Within PBEsol on r2SCAN+rVV10 geometries, the W/o-Hf0.5Zr0.5O2/W stack in short circuit ((001)-oriented Pca2_1 film, (110)-oriented metal) (8 cation planes thick, ordered alloy, bcc W strained to fit the film, abrupt single-domain model, polarization counted from cubic fluorite, with 1/2 O removed for each outermost cation at its top interface, polarized toward the top interface) (remark: not checked against measurements; includes any change in the interface's reconstruction) is found to have an uncorrected oxygen removal energy at the stoichiometric interface with respect to O2 at 0 K of 4.52 eV per O removed.